Computed values

* erbium indium antimonide Er4InSb5 (space group R-3m, rhombohedral): r²SCAN density of Er d states at the Fermi level 0.28 per eV per Er atom
* ErPt2In intermetallic (space group P6_3/mmc, hexagonal): r²SCAN density of Er d states at the Fermi level 0.61 per eV per Er atom